Calculated properties

Formula  Symmetry  Method  Result
Sc<sub>4</sub>Cu<sub>2</sub>AgAl  R-3m, no. 166  DFT (r2SCAN)  real part ε<sub>1</sub> of the complex permittivity for 633 nm light -0.32; ε<sub>2</sub> at 633 nm 13
BaSrLaWO<sub>6</sub>  P-1, no. 2  r2SCAN+U  rate of change of the band gap with pressure -5.7 meV/GPa; theoretical hydrostatic deformation potential of the gap (dE_g/dlnV) 0.73 eV; slope of ln(magnetic moment) vs. ln(volume) 0.43; bulk modulus B 129 GPa